Relaxed structures from a DFT study of W on C's site at the 30° Shockley partial in C (Fd-3m)

They can include metastable forms and reference structures, such as a clean host or a free molecule. Learned potentials proposed many of the starting structures, and made any amorphous part.

The defect in the dipole's cell (C575W, charge -2), relaxed in r2SCAN:
576
Lattice="13.4648 -12.3769 0.6472 12.7765 12.3769 -0.4994 0 0 10.0687" pbc="T T T"
C 7.849 5.9 -0.183
C 10.813 3.847 -0.055
C 16.623 4.383 -0.063
C 12.252 5.909 -0.054
C 16.608 5.916 -0.078
C 9.326 6.408 -0.123
C 18.052 6.437 -0.12
C 9.333 7.947 -0.115
C 10.803 8.483 -0.05
C 9.403 1.781 -0.021
C 13.781 1.8 0.023
C 10.85 2.308 -0.013
C 15.218 2.32 0.003
C 15.183 3.861 -0.034
C 12.266 4.367 -0.041
C 13.706 6.423 -0.047
C 13.712 7.964 -0.036
C 15.163 8.474 -0.043
C 10.832 10.034 -0.004
C 15.187 10.013 -0.01
C 12.318 10.552 0.023
C 8.116 -0.29 0.137
C 12.402 -0.26 0.095
C 9.509 0.238 0.08
C 13.836 0.257 0.08
C 8.14 -1.848 0.209
C 16.842 -1.794 0.18
C 6.731 -3.933 0.316
C 6.731 -2.449 0.306
C 19.819 -2.313 0.331
C 5.275 -4.423 0.38
C 19.827 -3.871 0.365
C 3.847 -1.857 0.467
C 21.309 -1.865 0.476
C 21.432 -0.368 0.553
C 3.886 -0.28 0.556
C 2.509 0.252 0.616
C 25.883 -0.255 0.746
C 2.629 1.816 0.739
C 24.457 0.273 0.791
C 4.127 2.314 0.802
C 4.156 3.856 0.863
C 21.674 2.412 1.005
C 21.678 3.934 1.002
C 5.637 4.347 0.976
C 7.108 6.422 1.038
C 20.272 1.883 1.091
C 8.605 3.836 1.139
C 18.793 4.412 1.125
C 18.781 5.935 1.116
C 6.024 -0.433 1.203
C 20.359 0.383 1.207
C 7.182 1.742 1.156
C 8.638 2.292 1.189
C 17.395 2.335 1.223
C 13.004 3.854 1.229
C 17.358 3.876 1.185
C 10.069 4.359 1.178
C 14.45 4.371 1.222
C 10.058 5.904 1.163
C 14.435 5.91 1.208
C 11.52 6.424 1.197
C 15.882 6.425 1.19
C 11.527 7.972 1.212
C 15.884 7.958 1.197
C 12.992 8.483 1.23
C 14.592 -0.256 1.349
C 11.661 0.253 1.34
C 16.033 0.265 1.329
C 11.597 1.794 1.272
C 15.964 1.809 1.265
C 13.04 2.313 1.266
C 13.026 10.028 1.27
C 14.489 10.541 1.274
C 11.733 -10.535 1.392
C 13.197 -10.023 1.388
C 13.235 -8.479 1.431
C 14.697 -7.974 1.447
C 13.233 -3.854 1.446
C 13.203 -2.314 1.414
C 10.287 -1.81 1.422
C 14.647 -1.798 1.409
C 10.229 -0.27 1.365
C 18.984 -0.221 1.353
C 7.346 0.204 1.354
C 10.348 -7.946 1.473
C 10.352 -6.415 1.483
C 14.708 -6.43 1.467
C 11.799 -5.903 1.463
C 16.169 -5.925 1.497
C 11.787 -4.367 1.455
C 16.161 -4.376 1.488
C 8.883 -3.873 1.499
C 17.619 -3.866 1.526
C 8.859 -2.339 1.468
C 17.598 -2.309 1.48
C 19.056 -1.785 1.512
C 19.105 -6.472 1.617
C 7.452 -5.921 1.564
C 7.446 -4.406 1.559
C 6.005 -1.904 1.552
C 20.569 -4.405 1.675
C 4.552 -3.912 1.66
C 4.568 -2.389 1.673
C 22.071 -3.926 1.761
C 22.016 -2.411 1.785
C 4.737 0.214 1.793
C 23.603 -1.793 1.913
C 1.795 -0.267 1.852
C 0.389 0.265 1.885
C 23.814 -0.229 2.038
C 4.863 1.763 2.058
C 22.33 1.976 2.256
C 6.383 2.244 2.304
C 6.381 3.815 2.286
C 20.956 4.455 2.296
C 7.849 5.905 2.338
C 19.536 2.411 2.392
C 19.515 3.925 2.364
C 7.855 4.346 2.356
C 16.61 5.916 2.437
C 9.322 6.421 2.402
C 18.055 6.438 2.395
C 9.328 7.97 2.412
C 9.395 1.78 2.499
C 13.785 1.8 2.536
C 18.128 1.84 2.484
C 10.847 2.306 2.505
C 15.222 2.319 2.517
C 10.811 3.847 2.461
C 15.186 3.86 2.481
C 12.266 4.367 2.475
C 16.626 4.382 2.451
C 12.252 5.91 2.462
C 13.707 6.424 2.468
C 13.714 7.966 2.48
C 10.801 8.493 2.468
C 15.169 8.477 2.473
C 10.831 10.048 2.516
C 15.201 10.019 2.505
C 12.326 10.556 2.545
C 13.921 -10.542 2.624
C 12.41 -0.259 2.607
C 16.777 -0.243 2.61
W 21.821 -0.121 2.584
C 9.47 0.241 2.61
C 13.845 0.258 2.591
C 18.21 0.291 2.579
C 11.021 -9.994 2.689
C 15.387 -10.033 2.651
C 11.071 -8.453 2.714
C 15.422 -8.492 2.705
C 12.521 -7.949 2.701
C 12.529 -6.413 2.717
C 13.981 -5.907 2.721
C 9.615 -4.375 2.745
C 13.971 -4.366 2.714
C 11.056 -3.855 2.714
C 15.424 -3.856 2.726
C 11.026 -2.319 2.682
C 15.395 -2.311 2.691
C 8.117 -1.83 2.731
C 12.463 -1.8 2.66
C 16.847 -1.79 2.699
C 8.025 -0.299 2.664
C 16.891 -7.996 2.754
C 8.176 -6.416 2.796
C 16.9 -6.45 2.775
C 9.626 -5.901 2.755
C 18.362 -5.95 2.84
C 18.353 -4.403 2.824
C 6.712 -3.89 2.837
C 6.698 -2.348 2.827
C 5.273 -4.414 2.896
C 19.799 -3.894 2.888
C 19.792 -2.353 2.859
C 21.225 -2.005 2.985
C 3.883 -1.856 2.982
C 3.992 -0.3 3.063
C 2.558 0.248 3.119
C 25.925 -0.25 3.276
C 24.545 0.283 3.299
C 2.642 1.812 3.251
C 4.133 2.307 3.316
C 4.16 3.855 3.378
C 21.669 2.531 3.526
C 21.67 4 3.545
C 5.639 4.348 3.493
C 18.779 5.939 3.637
C 7.11 6.429 3.561
C 7.16 1.735 3.683
C 20.231 1.993 3.662
C 8.632 2.286 3.708
C 17.384 2.341 3.744
C 8.602 3.833 3.657
C 13.004 3.854 3.744
C 17.354 3.88 3.705
C 10.068 4.358 3.695
C 14.45 4.371 3.737
C 18.788 4.419 3.651
C 10.057 5.904 3.68
C 14.435 5.909 3.724
C 11.521 6.424 3.712
C 15.881 6.424 3.707
C 11.528 7.972 3.725
C 15.882 7.956 3.714
C 12.994 8.483 3.746
C 11.665 0.253 3.847
C 16.017 0.266 3.847
C 20.277 0.543 3.821
C 11.598 1.794 3.786
C 15.956 1.811 3.783
C 13.04 2.313 3.78
C 13.031 10.028 3.785
C 14.494 10.541 3.79
C 11.776 -10.506 3.896
C 13.218 -10.006 3.898
C 13.247 -8.465 3.947
C 13.202 -2.312 3.931
C 10.289 -1.81 3.933
C 14.644 -1.797 3.925
C 10.236 -0.268 3.872
C 14.584 -0.254 3.865
C 18.962 -0.178 3.879
C 7.271 0.202 3.938
C 14.703 -7.965 3.964
C 10.356 -7.913 3.995
C 10.357 -6.398 4.002
C 14.712 -6.423 3.985
C 11.804 -5.892 3.982
C 16.172 -5.92 4.016
C 11.79 -4.362 3.973
C 16.163 -4.371 4.008
C 8.884 -3.873 4.011
C 13.235 -3.85 3.963
C 17.623 -3.859 4.047
C 8.861 -2.339 3.979
C 17.603 -2.298 4.007
C 19.072 -1.759 4.039
C 19.107 -6.468 4.136
C 7.451 -5.92 4.077
C 7.446 -4.406 4.068
C 20.571 -4.39 4.2
C 4.548 -3.915 4.182
C 4.559 -2.396 4.209
C 5.981 -1.901 4.163
C 22.061 -3.883 4.306
C 22.035 -2.32 4.331
C 22.561 0.608 4.345
C 23.566 -1.778 4.415
C 1.808 -0.267 4.37
C 4.66 0.22 4.377
C 0.401 0.266 4.401
C 5.97 -0.431 4.526
C 23.783 -0.186 4.534
C 21.323 0.061 4.626
C 4.842 1.773 4.588
C 22.457 2.019 4.691
C 6.376 2.255 4.824
C 6.378 3.819 4.805
C 20.95 4.465 4.834
C 19.511 2.427 4.936
C 19.502 3.943 4.912
C 7.855 4.347 4.873
C 7.85 5.905 4.855
C 9.324 6.418 4.917
C 18.051 6.44 4.914
C 9.331 7.967 4.928
C 9.403 1.781 5.013
C 18.105 1.848 5.01
C 10.85 2.308 5.019
C 15.214 2.322 5.034
C 10.813 3.847 4.977
C 15.181 3.862 4.998
C 12.267 4.367 4.991
C 16.62 4.386 4.969
C 12.253 5.909 4.978
C 16.607 5.918 4.955
C 13.707 6.423 4.985
C 13.712 7.964 4.996
C 10.803 8.491 4.976
C 15.164 8.473 4.991
C 10.832 10.043 5.017
C 15.189 10.012 5.025
C 13.926 -10.54 5.141
C 12.401 -0.259 5.125
C 16.747 -0.242 5.128
C 9.509 0.238 5.114
C 13.834 0.258 5.108
C 18.165 0.292 5.1
C 13.778 1.801 5.053
C 12.321 10.554 5.055
C 15.392 -10.033 5.169
C 11.095 -9.922 5.189
C 15.425 -8.49 5.221
C 11.1 -8.417 5.23
C 12.537 -7.93 5.219
C 12.537 -6.403 5.236
C 13.985 -5.901 5.239
C 13.971 -4.364 5.232
C 11.054 -3.854 5.232
C 15.421 -3.855 5.244
C 11.023 -2.318 5.2
C 15.387 -2.312 5.208
C 8.14 -1.848 5.244
C 12.459 -1.8 5.178
C 16.832 -1.791 5.218
C 8.117 -0.29 5.171
C 16.896 -7.993 5.272
C 8.173 -6.405 5.33
C 16.905 -6.443 5.292
C 9.625 -5.897 5.278
C 9.613 -4.371 5.266
C 18.365 -4.38 5.345
C 6.732 -2.449 5.341
C 18.372 -5.939 5.358
C 5.275 -4.422 5.413
C 6.732 -3.933 5.352
C 19.832 -3.859 5.413
C 19.82 -2.296 5.406
C 3.849 -1.857 5.503
C 3.888 -0.28 5.595
C 21.316 -1.846 5.664
C 2.512 0.252 5.657
C 25.897 -0.252 5.792
C 24.489 0.285 5.816
C 2.631 1.817 5.776
C 4.128 2.315 5.838
C 4.158 3.859 5.899
C 21.293 -0.334 5.999
C 21.685 2.408 6.028
C 5.639 4.35 6.012
C 21.679 3.935 6.056
C 7.114 6.428 6.076
C 6.026 -0.434 6.238
C 7.183 1.742 6.191
C 20.229 1.905 6.173
C 8.639 2.291 6.223
C 8.606 3.835 6.172
C 17.345 3.889 6.225
C 10.071 4.357 6.211
C 18.777 4.441 6.171
C 10.06 5.9 6.196
C 14.434 5.91 6.242
C 18.773 5.952 6.16
C 11.522 6.423 6.228
C 15.881 6.426 6.225
C 11.529 7.97 6.24
C 15.883 7.958 6.231
C 11.596 1.794 6.305
C 15.943 1.815 6.302
C 13.038 2.314 6.299
C 17.367 2.349 6.262
C 13.003 3.854 6.263
C 14.448 4.372 6.255
C 12.993 8.481 6.262
C 13.026 10.025 6.302
C 14.488 10.539 6.309
C 11.766 -10.514 6.417
C 13.217 -10.015 6.421
C 13.198 -2.314 6.449
C 14.638 -1.799 6.443
C 10.229 -0.269 6.399
C 14.571 -0.254 6.382
C 18.833 -0.22 6.404
C 7.347 0.203 6.388
C 11.66 0.253 6.373
C 15.993 0.267 6.364
C 13.246 -8.47 6.466
C 14.703 -7.969 6.483
C 10.356 -7.936 6.512
C 10.353 -6.409 6.523
C 14.711 -6.426 6.503
C 11.801 -5.899 6.5
C 16.171 -5.922 6.534
C 11.787 -4.365 6.491
C 16.16 -4.376 6.525
C 8.883 -3.87 6.537
C 13.232 -3.853 6.481
C 8.86 -2.337 6.504
C 17.58 -2.313 6.525
C 10.287 -1.81 6.457
C 7.45 -5.913 6.608
C 7.445 -4.401 6.6
C 17.617 -3.861 6.565
C 6.006 -1.904 6.587
C 19.025 -1.773 6.559
C 20.139 0.399 6.619
C 19.111 -6.465 6.653
C 20.584 -4.389 6.716
C 4.552 -3.911 6.695
C 4.569 -2.389 6.708
C 22.075 -3.903 6.825
C 4.739 0.214 6.829
C 22.097 -2.372 6.876
C 23.597 -1.825 6.929
C 1.789 -0.269 6.895
C 0.375 0.261 6.926
C 23.72 -0.254 7.027
C 22.323 0.272 7.068
C 4.863 1.763 7.093
C 22.386 1.856 7.218
C 6.384 2.243 7.338
C 6.381 3.814 7.32
C 20.958 4.437 7.338
C 19.509 2.455 7.419
C 19.5 3.947 7.405
C 7.856 4.343 7.389
C 7.851 5.9 7.371
C 9.327 6.409 7.434
C 18.05 6.446 7.435
C 9.335 7.951 7.445
C 9.395 1.779 7.533
C 18.091 1.85 7.518
C 10.847 2.305 7.539
C 10.812 3.844 7.495
C 15.18 3.863 7.518
C 12.266 4.366 7.509
C 16.619 4.388 7.489
C 12.253 5.909 7.496
C 16.606 5.921 7.475
C 13.707 6.424 7.503
C 13.714 7.965 7.514
C 10.807 8.48 7.498
C 15.168 8.476 7.508
C 10.84 10.027 7.543
C 15.199 10.017 7.54
C 12.405 -0.259 7.644
C 9.47 0.241 7.645
C 13.835 0.258 7.629
C 18.093 0.277 7.612
C 13.778 1.802 7.574
C 15.212 2.322 7.555
C 12.316 10.546 7.575
C 13.918 -10.545 7.664
C 11.05 -10.01 7.704
C 15.387 -10.034 7.69
C 11.069 -8.467 7.747
C 15.422 -8.492 7.741
C 12.52 -7.959 7.737
C 13.966 -4.371 7.749
C 11.024 -2.32 7.718
C 15.38 -2.318 7.727
C 12.459 -1.801 7.696
C 16.82 -1.797 7.737
C 8.025 -0.299 7.699
C 16.709 -0.246 7.653
C 16.895 -7.992 7.79
C 8.18 -6.423 7.839
C 12.526 -6.42 7.753
C 16.905 -6.442 7.81
C 9.625 -5.905 7.794
C 13.978 -5.912 7.757
C 9.614 -4.377 7.783
C 11.055 -3.857 7.75
C 15.417 -3.86 7.762
C 8.117 -1.829 7.766
C 18.374 -5.936 7.875
C 5.27 -4.41 7.934
C 18.37 -4.375 7.859
C 6.711 -3.887 7.874
C 19.845 -3.853 7.923
C 6.698 -2.346 7.863
C 19.842 -2.28 7.902
C 3.882 -1.856 8.017
C 21.391 -1.806 8.108
C 3.99 -0.301 8.098
C 2.554 0.246 8.154
C 20.256 0.422 8.229
C 25.867 -0.261 8.305
C 21.604 -0.227 8.3
C 24.445 0.263 8.335
C 2.639 1.81 8.287
C 4.132 2.306 8.35
C 4.16 3.855 8.412
C 21.68 2.391 8.534
C 5.639 4.347 8.526
C 20.254 1.905 8.595
C 21.685 3.92 8.562
C 7.112 6.425 8.589
C 7.16 1.734 8.717
C 8.632 2.285 8.742
C 8.602 3.83 8.69
C 17.35 3.882 8.742
C 10.07 4.353 8.728
C 18.786 4.422 8.685
C 10.06 5.894 8.712
C 18.777 5.942 8.674
C 11.522 6.42 8.747
C 15.879 6.425 8.743
C 18.96 -0.218 8.833
C 11.597 1.794 8.822
C 15.949 1.811 8.823
C 13.039 2.314 8.818
C 17.377 2.341 8.78
C 13.003 3.854 8.781
C 14.448 4.372 8.774
C 14.433 5.91 8.761
C 11.53 7.967 8.761
C 15.881 7.956 8.751
C 12.994 8.481 8.781
C 13.027 10.024 8.819
C 14.489 10.539 8.822
C 11.744 -10.542 8.935
C 13.202 -10.026 8.938
C 10.236 -0.268 8.908
C 14.573 -0.256 8.91
C 11.663 0.253 8.885
C 15.999 0.264 8.892
C 13.235 -8.482 8.983
C 10.35 -7.951 9.026
C 14.697 -7.974 9
C 10.352 -6.418 9.037
C 14.707 -6.43 9.019
C 11.798 -5.906 9.017
C 16.17 -5.923 9.05
C 11.786 -4.369 9.008
C 16.161 -4.375 9.04
C 8.884 -3.873 9.047
C 13.23 -3.856 8.999
C 8.861 -2.339 9.015
C 13.197 -2.316 8.968
C 17.595 -2.306 9.031
C 10.289 -1.811 8.969
C 14.638 -1.801 8.964
C 7.271 0.202 8.973
C 7.452 -5.922 9.11
C 7.446 -4.406 9.102
C 17.623 -3.859 9.078
C 19.062 -1.768 9.056
C 19.11 -6.467 9.168
C 20.58 -4.393 9.227
C 4.547 -3.913 9.219
C 4.558 -2.396 9.245
C 5.98 -1.901 9.198
C 22.069 -3.906 9.323
C 22.085 -2.372 9.358
C 1.794 -0.27 9.396
C 4.66 0.22 9.41
C 0.375 0.26 9.428
C 23.589 -1.827 9.457
C 5.97 -0.431 9.56
C 23.705 -0.259 9.574
C 22.285 0.255 9.588
C 4.842 1.772 9.621
C 22.36 1.838 9.756
C 6.377 3.817 9.838
C 20.959 4.434 9.846
C 6.376 2.254 9.858
C 19.545 2.366 9.923
C 19.521 3.905 9.911
C 7.854 4.344 9.906
C 18.131 1.83 10.029
C 18.231 0.287 10.11
C 13.911 -10.548 10.177
C 11.032 -10.024 10.226
C 15.384 -10.037 10.203
C 11.022 -2.32 10.235
C 15.391 -2.314 10.241
C 12.458 -1.802 10.214
C 16.781 -0.248 10.154
C 11.061 -8.475 10.264
C 15.42 -8.495 10.255
C 12.514 -7.965 10.253
C 16.893 -7.997 10.305
C 8.177 -6.422 10.348
C 12.523 -6.423 10.269
C 16.902 -6.447 10.325
C 9.624 -5.907 10.308
C 13.978 -5.913 10.273
C 9.612 -4.377 10.298
C 13.968 -4.371 10.265
C 11.053 -3.857 10.266
C 15.421 -3.859 10.278
C 18.369 -5.944 10.39
C 18.364 -4.387 10.373
